crystal; symmetry; system; experimental value; functional; remark; formation energy [eV per atom]
PdNi2BiIn6; Pm; -; -; LDA; doubtful: it includes the strain energy of another functional's geometry; -0.1
Pb2VTiS8; P-3m1; -; -; LDA; doubtful: it includes the strain energy of another functional's geometry; -0.5
AlB4N3As2; R3m; -; -; r²SCAN; -; -0.3
Sn2InAg8; C2/m; -; -; LDA; -; 0.0
CBr3F; Pnma; -; -; LDA; doubtful: it includes the strain energy of another functional's geometry; -0.5
RuLuCa2O6; C2/m; -; -; r²SCAN; -; -2.7
AlGa2BiN4; Aem2; -; -; optB88-vdW; doubtful: it includes the strain energy of another functional's geometry; -0.4
SnSTe; P2/m; -; -; SCAN+rVV10; -; -0.2
ZrPbAl2O6; R3; R3-type order, 23% pairs of dissimilar atoms; -; GGA-PBEsol; -; -2.7
Co2PdCuO4; P2/m; -; -; LDA; doubtful: it includes the strain energy of another functional's geometry; -1.1
WNbS4; P2/m; -; -; RPA@r2SCAN; -; -0.9
NbGeO4; I-4; -; -; r²SCAN; doubtful: two programs disagree under PBEsol; -2.0
tetrataenite (FeNi); -; -; -; GGA-PBEsol; not the ground state; 0.0
Y4SnAsS2; P2/m; -; -; PET-OMAD-S (machine-learned potential); -; -1.6
AuCs5As2; R-3m; -; -; r²SCAN; -; -0.5
MgPb2SbP; Cmc2_1; -; -; GGA-PBEsol; -; -0.1
PtTi2SiGe; Immm; -; -; r2SCAN+SOC; doubtful: it includes the strain energy of another functional's geometry; -0.8
Sn2AuNiPd4; Pmmm; -; -; GGA-PBEsol; -; -0.4
Al6PSb5; Pmmm; -; -; GGA-PBEsol; -; 0.1
Al2Cu; I4/mmm; -; Al2Cu (I4/mcm): formation enthalpy -9.75 kcal/mol (298 K); PET-OMat-S (machine-learned potential); -; -0.1
MoPbF6; P312; -; -; RPA@r2SCAN; -; -2.4
Sn3PdP4; I-42m; -; -; r²SCAN; -; -0.1
IrCsF6; R-3m; -; -; LDA; doubtful: it includes the strain energy of another functional's geometry; -2.1
ZnMgHg2Se4; Aem2; -; -; HSE; -; -0.7
ScCr2Ge2; I4/mmm; -; -; rMS-RPBEl; -; -0.4
Mg3Pt4Al; I4/mmm; -; -; GGA-PBEsol; -; -0.9
V6AlGa; Amm2; -; -; SevenNet-0 (machine-learned potential); -; -0.1
Ru2LaBaO6; P4/mmm; -; -; r²SCAN; -; -2.2
AgMo; R-3m; -; -; N12; -; 0.5
Fe2Co5; C2/m; -; -; GGA-PBEsol; -; 0.0
LaCsO2; R-3m; -; -; RPA@r2SCAN; doubtful: it includes the strain energy of another functional's geometry; -2.8
Ni2In3Co2; R3m; -; -; SevenNet-l3i5 (machine-learned potential); -; 0.3